Computed values

According to r²SCAN, layered hexagonal (held flat) Al0.67Sc0.33N with Gd on 8.33% of the cation sites (stress-free, one quasi-random Al28Sc16Gd4N48 cell) (remark: not checked against measurements) has a lattice constant a of 3.495 Å and a lattice constant c of 4.405 Å.
According to ωB97M-V//ωB97X-D3(BJ), the gas-phase dissociation InCl2(OMe)⁻ → InCl(OMe)⁻ + Cl (remark: not checked against measurements) has a dissociation energy at 0 K of 2.86 eV.
According to PBEsol on HSE06 geometries, Ge on Si's site next to N on Si's site in diamond cubic Si [Fd-3m] (charge 0, spin 1/2, about C3v symmetry, nucleus: Si with 3 Si at 2.34 to 2.35 Å and 1 Ge at 2.37 Å, 2.37 Å from the atom with the most spin, mean of 3 alike) (remark: sensitive to the k-mesh; the isotropic part lacks core polarization) has an isotropic ²⁹Si hyperfine coupling a of 4.17 MHz and an axial ²⁹Si hyperfine coupling b (A∥ = a + 2b) of -2.37 MHz.
According to harmonic transition-state theory on optB88-vdW//rev-vdW-DF2, the reaction Ru(chd)(CO)3* + O* → Ru(cyclo[CH2CHCHCHCHCH])(CO)3* + OH* on Ru(10-15) (chd: 1,3-cyclohexadiene) (remark: the same calculation in rev-vdW-DF2 missed its lab check on barriers; the barrier may be far too high, as the path may not begin at the reactant's lowest pose) has a log10 of the forward rate constant in s⁻¹ (200 °C, per site at unit coverages) of -0.1, a log10 of the forward rate constant in s⁻¹ (300 °C, per site at unit coverages) of 2.3, a log10 of the forward rate constant in s⁻¹ (400 °C, per site at unit coverages) of 4.0 and a log10 of the backward rate constant in s⁻¹ (300 °C, per site at unit coverages) of -7.3.